According to GGA-PBEsol, a sheet of Sb2SeTe2 (+3% uniaxial strain along a shortest lattice vector, other dimensions held) has a theoretical band gap Eg of 0.43 eV.
At the GGA-PBEsol level, NbMo2CrN4 (P2/m) (+1.5% uniaxial strain along [100]) shows a theoretical band gap Eg of 0.00 eV.